First-principles data

| formula | system | method | remark | quadrupole coupling constant C_Q of ¹¹⁵In [MHz] |
|---|---|---|---|---|
| amorphous InGaZnO4 of low density (5.53 g/cm³) | In atom (bonded to 5 O and 1 H; to 6 O without the defect; 1.92 Å from the defect) at an O vacancy holding two H (charge 0; as two H on metals; the missing O was bonded to 4 In; nearest metals In at 2.1 Å, In at 2.3 Å, In at 2.3 Å, In at 2.5 Å and Zn at 3.5 Å) | HSE06 on r2SCAN geometries | such values missed their lab check, which had only other elements; a learned potential made the glass; the structure isn't a minimum in HSE06 | 154 |